Computed values

the RPA on formation and cohesion (on PBEsol's orbitals) gives orthorhombic Zn2PtSc (Pmmn) a formation energy E_f at the RPA level of -0.72 eV/atom.